Computed values

We ran PBEsol on a (10-10) film of PtCrSb2 (about 7 Å thick, with Bi for the outermost Sb) and found that its workfunction is 4.4 eV.